Calculated properties

monoclinic Li2ZrO3 in C2/c, (010) surface, 4.5 Å film
functional: PBEsol
remark: doubtful: it includes the strain energy of another functional's geometry
surface energy: 2.8 J m⁻²

In3AlTe4 in Cmcm, #63
functional: LDA
remark: doubtful: the gap is so narrow that the bands may be inverted
directionally averaged hole effective mass (harmonic mean): 0.364 m0

WMoTe4 in P-6m2, #187, point defect Mo_{Te} (q = 0) (next to 3 W), 24-atom cell, chemical potentials of the pure elements
functional: rev-vdW-DF2
formation energy E_f: 3.9 eV

InAlO3 in R3m, #160, (11-20) surface plane, 9.7 Å thick film
functional: r2SCAN
surface energy: 1.5 J m⁻²

Hf3ZrO8 in Pmm2, neutral Hf vacancy (site 1 of 2), 24-atom cell, from the pure elements
functional: PW91
remark: doubtful: it includes the strain energy of another functional's geometry
formation energy E_f: 15.8 eV

Bi3Se4 in R-3m, #166, point defect N_{i} (q = 0), cell size N_atoms = 28
functional: PBE+D3(BJ)
electronic density of states near the Fermi level (within about 0.4 eV): 0.277 states/eV per atom

Li4ZnCdCl8 in F-43m
functional: SevenNet-l3i5 (machine-learned potential)
K0: 29 GPa

Cd3ZnS2Se2 in R3m, #160
functional: PBEsol
a: 4.116 angstrom
cell length c: 40.87 angstrom
ρ_calc: 5.188 g cm⁻³
mean nearest-neighbour (NN) spacing: 2.489 angstrom
shortest interatomic distance: 2.314 angstrom

YScInN3 in P3m1, #156, point defect Pb_{In}, sublattice concentration 1/4
functional: LDA
remark: doubtful: the moment doesn't fit the electron count, so bands are partly filled on this k-mesh
total spin moment ms of the cell: 0.521 μB
largest local magnetic moment (spin contribution): 0.101 μB

Nb2CN in P4/mmm, #123
functional: PBEsol
volume: 11 Å³ per atom

Al3PAs2 in Imm2, #44, (010) surface plane, 6.0 Å thick film
functional: PW91
calculated E_gap: 0.5 eV

W3MoS4Te2Se2 in Pm, #6
functional: rev-vdW-DF2
volume: 20 Å³ per atom

Zr2Ag in I4/mmm, #139, (001) surface plane, 18.2 Å thick film
functional: LDA
workfunction: 4.0 eV

Sn3GeC4, 2D sheet
functional: PET-OMat-S (machine-learned potential)
remark: doubtful: the cell and its end members may not have kept one structure
mixing energy relative to isostructural GeC and SnC sheets: 31.74 meV/atom

B2CTe in P3m1, #156, 2D sheet, 5-layer stack
functional: rev-vdW-DF2
remark: doubtful
energy of cleavage: 0.6 J m⁻²

AgO in P42/mmc
functional: PBE
electronic density of states near the Fermi level (within about 0.4 eV): 0.500 states/eV per atom